Calculated properties

Task: estimate the r2SCAN on HSE06 geometries result for iron on the gallium site (Fe(Ga)) in beta-gallium(III) oxide (charge +1, spin 2, on the Ga site with 6 O at a mean 2.00 Å, about C1 symmetry, nucleus: O with 2 Ga at 1.84 to 1.94 Å and 1 Fe at 1.96 Å, 1.96 Å from the atom with the most spin) (remark: the ground state is unsure; in a test radical the isotropic part was over 25% off the all-electron value).
Answer: a_iso(¹⁷O) -23.9 MHz and electron–nuclear dipolar coupling constant T for ¹⁷O (A∥ = A_iso + 2T) -4.15 MHz

Task: estimate the PBEsol on HSE06 geometries result for Ge on Si's site next to a vacancy of O in alpha-quartz SiO2 in P3221 (charge +1, spin 1/2, about C1 symmetry, nucleus: O with 1 Si at 1.61 Å and 1 Ge at 1.75 Å, 1.75 Å from the atom with the most spin, the highest in isotropic coupling's size of 3 such) (remark: this charge is never the stable one).
Answer: a_iso(¹⁷O) -92.8 MHz, electron–nuclear dipolar coupling constant T for ¹⁷O (A∥ = A_iso + 2T) -14.5 MHz, ¹⁷O nuclear quadrupole coupling e²Qq/h -6.26 MHz and site spin magnetisation (Voronoi-cell integration) 0.094 electrons

Q: What does DD-PBE0 on HSE06 geometries give for C on Al's site next to a vacancy of Al in α-Al2O3 in R-3c (charge +2, spin 2, about C1 symmetry, nucleus: O with 3 Al at 1.89 to 1.98 Å, with the most spin, mean of 2 alike) (remark: the ground state is unsure)?
A: The a_iso(¹⁷O) is -15.0 MHz, the electron–nuclear dipolar coupling constant T for ¹⁷O (A∥ = A_iso + 2T) is -31.7 MHz, the ¹⁷O nuclear quadrupole coupling e²Qq/h is -13.3 MHz and the site spin magnetisation (Voronoi-cell integration) is 0.826 electrons.

Task: estimate the PBEsol on HSE06 geometries result for nickel on the hafnium site (Ni(Hf)) in monoclinic hafnia (charge -1, spin 1/2, about C1 symmetry, nucleus: O with 1 Ni at 1.86 Å and 2 Hf at 2.05 to 2.06 Å, 1.86 Å from the atom with the most spin) (remark: the ground state is unsure).
Answer: a_iso(¹⁷O) -10.7 MHz, electron–nuclear dipolar coupling constant T for ¹⁷O (A∥ = A_iso + 2T) -3.33 MHz, ¹⁷O nuclear quadrupole coupling e²Qq/h -6.03 MHz and site spin magnetisation (Voronoi-cell integration) 0.013 electrons

Q: What does PBEsol on HSE06 geometries give for titanium on the hafnium site (Ti(Hf)) in HZO in #7 (polar orthorhombic phase, Hf and Zr in alternate (001) planes, charge -2, spin 1, about C1 symmetry, nucleus: O with 2 Zr at 2.11 to 2.18 Å, 1 Hf at 2.18 Å and 1 Ti at 2.19 Å, 2.19 Å from the atom with the most spin)?
A: The a_iso(¹⁷O) is 2.19 MHz, the electron–nuclear dipolar coupling constant T for ¹⁷O (A∥ = A_iso + 2T) is 0.69 MHz, the ¹⁷O nuclear quadrupole coupling e²Qq/h is -0.92 MHz and the site spin magnetisation (Voronoi-cell integration) is 0.029 electrons.

Task: estimate the HSE06 result for Li on Zn's site next to a vacancy of Zn in wurtzite ZnO in P63mc (charge -2, spin 1/2, about C1 symmetry, nucleus: O with 2 Zn at 1.97 Å and 1 Li at 1.98 Å, with the most spin).
Answer: a_iso(¹⁷O) -52.5 MHz, electron–nuclear dipolar coupling constant T for ¹⁷O (A∥ = A_iso + 2T) -133 MHz, ¹⁷O nuclear quadrupole coupling e²Qq/h -14.6 MHz, η_EFG 0.25, site spin magnetisation (Voronoi-cell integration) 0.914 electrons and s-projected spin magnetization within the atom's PAW sphere 0.013 electrons

Q: What does HSE06 give for a pair made of nitrogen on the oxygen site and hydrogen in an interstitial position (N(O)–H(i)) in anatase (titanium dioxide) (charge +1, spin 1/2, about Cs symmetry, nucleus: O with 3 Ti at 1.92 to 1.99 Å, 2.61 Å from the atom with the most spin, mean of 2 alike) (remark: this charge is never the stable one)?
A: The a_iso(¹⁷O) is -1.46 MHz, the electron–nuclear dipolar coupling constant T for ¹⁷O (A∥ = A_iso + 2T) is -1.86 MHz, the ¹⁷O nuclear quadrupole coupling e²Qq/h is -1.29 MHz, the η_EFG is 0.65, the site spin magnetisation (Voronoi-cell integration) is 0.009 electrons and the PAW-sphere p spin population of the atom is 0.008 electrons.

Task: estimate the HSE06 result for a pair made of boron on the silicon site and hydrogen in an interstitial position (B(Si)–H(i)) in sinoite (disilicon dinitride oxide) (charge -1, spin 1/2, about C1 symmetry, nucleus: O with 2 Si at 1.62 Å, 2.49 Å from the atom with the most spin) (remark: this charge is never the stable one).
Answer: a_iso(¹⁷O) -13.6 MHz, electron–nuclear dipolar coupling constant T for ¹⁷O (A∥ = A_iso + 2T) -3.11 MHz, ¹⁷O nuclear quadrupole coupling e²Qq/h -5.42 MHz, η_EFG 0.05, site spin magnetisation (Voronoi-cell integration) 0.018 electrons and s-projected spin magnetization within the atom's PAW sphere 0.002 electrons